Computed values

## orthorhombic silver thioarsenate (Ag3AsS4) (space group Pmn2_1), (010)-oriented surface
r2SCAN+rVV10 results
χ (semilocal DFT): 4.86 eV
ionization potential (semilocal DFT): 5.82 eV

## tetragonal zinc antimonite (ZnSb2O4) (space group P4_2/mbc)
HSE06 results
computed smallest direct band-gap energy Eg,dir: 3.75 eV
crystallographic density Dx: 5.60 g/cc
decomposition energy (negative if stable): 6 meV atom⁻¹